| compound | space group | system | lab value | method | remark | calculated bandgap energy [eV] |
|---|---|---|---|---|---|---|
| Ga1 N1 | - | (0001) in-plane biaxial strain of +1.2% | unstrained Ga1 N1 (hexagonal, P63mc): band gap 3.4 eV | LDA | - | 1.6 |
| C54 TiSi₂ | - | uniaxial strain ε = -0.5% along [001] | unstrained TiSi2 (face-centred orthorhombic, Fddd): band gap 0 eV (a metal, no gap) | PBE | - | 0.0 |
| tetragonal Au1 Cu1 Sb4 Y2 | P4̄m2 | (001) in-plane biaxial strain of +2% | - | PBEsol | - | 0.0 |
| monoclinic Al1 As1 Ta1 | C2 | - | - | PBE | - | 0.0 |
| orthorhombic O6 Si2 Sn1 | C222 | - | - | HSE03 | - | 4.8 |
| cubic Cu1 Fe1 O6 Sr2 | Fm3̄m | - | - | PBE+U | - | 0.0 |
| monoclinic As3 Ga4 Sb1 | Cm | (001) in-plane biaxial strain of +1% | GaAs0.75Sb0.25 (alloy, F-43m): band gap 1.08 eV (film, 300 K, photoemission) | rev-vdW-DF2 | - | 0.0 |
| tetragonal Ga1 N5 Sc4 | I4/mmm | - | - | LDA | doubtful: the gap is so narrow that the bands may be crossed or inverted | 0.1 |